Formula & Case & Functional & Remark & Result \\
\hline
gas-phase reaction In(NEt2)3 + H2S → In(NEt2)2(SH) + HNEt2 & - & CCSD(T)//PBE0-D3(BJ) & not checked against measurements & molar enthalpy of reaction, Δ_rH_m, at 298 K -81.2 kJ mol⁻¹ \\
gas-phase ligand exchange Ru(Me-amd)2(CO)2 + SiH2Cl2 → Ru(Me-amd)Cl(CO)2 + SiH2ClN(C(CH3)(NCH3))(CH3) & Me-amd: N,N'-dimethylacetamidinate & PW6B95-D3(BJ)//ωB97X-D3(BJ) (ωB97X-V for some structures) & not checked against measurements & H(products) − H(reactants) at 298 K 35.2 kJ mol⁻¹ \\
gas-phase reaction RuI3 → RuI2 + I & - & RPBE//PBE0-D3(BJ) & not checked against measurements; spin-orbit coupling is treated only roughly & 298 K enthalpy of reaction 173.2 kJ mol⁻¹ \\
gas-phase reaction IrH(PF3)4 → IrH(PF3)3 + PF3 & - & CCSD(T)//PBE0-D3(BJ) & not checked against measurements & 298 K enthalpy of reaction 161.0 kJ mol⁻¹ \\
the gas-phase abstraction MoCl4 + SiH3 → MoCl3 + SiH3Cl & - & CCSD(T)//ωB97X-D3(BJ) & the same calculation in ωB97M-V missed its lab check on transition metals' reaction enthalpies & H(products) − H(reactants) at 298 K -129.4 kJ mol⁻¹ \\
gas-phase oxidative-addition pathway from Rh(CH2CHCH2)(CO)2 + NH3 to RhH(CH2CHCH2)(NH2)(CO)2 & - & PW6B95-D3(BJ)//ωB97X-D3(BJ) & the same calculation in ωB97M-V missed its lab check on transition metals' reaction enthalpies; a species has a lower, rearranged form & H(products) − H(reactants) at 298 K 130.9 kJ mol⁻¹ \\
gas-phase reaction HfI4 + Si(OH)3(Si(OH)3) → Hf(Si(OH)3)I3 + SiI(OH)3 & second reactant: a molecular model of an oxygen vacancy, which is an Si-Si bond; surface modeled: silica & ωB97M-V//ωB97X-D3(BJ) & not checked against measurements; the pair has a much lower bound form, so the molecule may stay on the site instead; the new group bends back onto the metal, which a surface may not allow & H(products) − H(reactants) at 298 K 74.8 kJ mol⁻¹; reaction Gibbs free energy (T = 100 °C, p = 1 bar) 64.0 kJ mol⁻¹; reaction Gibbs free energy (T = 200 °C, p = 1 bar) 60.8 kJ mol⁻¹; reaction Gibbs free energy (T = 300 °C, p = 1 bar) 57.5 kJ mol⁻¹; reaction Gibbs free energy (T = 400 °C, p = 1 bar) 54.2 kJ mol⁻¹ \\
metathesis reaction BBr3 + SiH3N(CH3)2 → BBr2N(CH3)2 + SiH3Br in the gas phase & - & r2SCAN-D4//ωB97X-D3(BJ) & not checked against measurements & H(products) − H(reactants) at 298 K -115.9 kJ mol⁻¹ \\